First-principles data

formula	case	functional	remark	binding energy before reaction (negative if bound) [eV]	reaction energy ΔE, separated reactants → separated products [eV]	reaction energy excluding product desorption (separated reactants to adsorbed products) [eV]
stepped Cl-covered Si(001)-(2×1) with SB steps of the rebonded type	reaction PH3(g) + Cl* → PH2* + HCl(g) (exchange with a surface group; the two bonds swap partners) at a surface Si atom that is rebonded to a step, A = 4.73 nm² per surface cell	RPBE//r2SCAN+rVV10	not checked against measurements	0.31	0.55	1.36